{"compound": "gaseous MoCl(NCMe)", "system": "name: (acetonitrile)chloromolybdenum", "method": "ωB97M-V without VV10//ωB97X-D3(BJ)", "remark": "a ground state's spin is unsure", "net dipole moment [D]": 10.94}
{"compound": "bulk LiF crystal", "space_group": "Fm-3m", "system": "etch reaction LiF(s) + pyridine(g) → LiF(py)(g) (py = pyridine)", "method": "RPBE//r²SCAN+rVV10", "remark": "only r2SCAN+rVV10 has a lab check's verdict", "overall reaction energy, normalised to the number of atoms removed [eV]": 1.51}
{"compound": "Si-rich a-SiN:H with 13 at.% H (Si52N56H16 model)", "system": "reaction Si-N + H2O → Si-OH + H-N of one molecule with one Si-N bond, at one 1.73 Å bond picked as typical, with the attacked Si bonded to 1 H, 2 N and 1 Si, and the leaving N to 3 Si at angles of 108° and 127° to the bond", "method": "r²SCAN+rVV10", "remark": "the glass is a bond-switching model; the attacked bond doesn't fully break", "ZPE correction to the TS energy (relative to the gas-phase molecule and the empty glass) [eV]": -0.01, "zero-point energy correction to the reaction energy (relative to the free gas and the empty glass) [eV]": 0.12}
{"compound": "subsurface interstitial B under the Ta(110) surface", "system": "1.6 B atoms/nm², most stable site up to 2.15 Å deep", "method": "BEEF-vdW on rescaled rev-vdW-DF2 geometries", "remark": "the same calculation in rev-vdW-DF2 missed its lab check on pure metals", "formation energy of absorbed B from gas-phase BH3 with 3/2 H2(g) as by-product (negative means exothermic) [eV]": -1.03, "E_rel with respect to B_ads [eV]": -0.06}